clean W(110) surface, (cyclopentadienyl)tris(dimethylamido)hafnium adsorbed on a full inhibitor layer of trimethylamine (bound by NMe3 → C3H8N* + ½ H2; 3.4 per nm²), less one molecule per cell,, 1.48 nm² cell, gas at 10 Pa | transition-state theory on r2SCAN+rVV10 (remark: not checked against measurements; with estimated vibrations) | common logarithm of the fraction of sites occupied by the intact molecule at equilibrium at 250 °C, disregarding reactions -5.8
amorphous SiO2 surface bearing 4.1 OH groups per nm², Mo(CO)6 adsorbed on a full inhibitor layer of HCOOH (bound by HCOOH + OH* → CHO2* + H2O; 4.1 per nm²), 1.45 nm² cell, gas at 10 Pa | transition-state theory on HSE06-D3(BJ)//r2SCAN+rVV10 (remark: not checked against measurements; one patch of a glass that a learned potential made; the slab has a lower form; with estimated vibrations) | common logarithm of the fraction of sites occupied by the intact molecule at equilibrium at 250 °C, disregarding reactions -7.6
amorphous Al2O3 surface bearing 7.2 OH groups per nm², dimethylbis(methylcyclopentadienyl)hafnium adsorbed, 2.22 nm² cell, gas at 10 Pa | transition-state theory on r2SCAN+rVV10 (remark: not checked against measurements; includes a surface proton's move; one patch of a glass that a learned potential made; the slab has a lower form) | common logarithm of the fraction of sites occupied by the intact molecule at equilibrium at 250 °C, disregarding reactions -4.8
clean Ru(0001) surface, (1,3-cyclohexadiene)(p-cymene)ruthenium adsorbed, 1.01 nm² cell, gas at 10 Pa | transition-state theory on r2SCAN+rVV10 (remark: crowded by its periodic images; the adsorbed molecule has a nearly broken bond) | common logarithm of the fraction of sites occupied by the intact molecule at equilibrium at 250 °C, disregarding reactions 0.0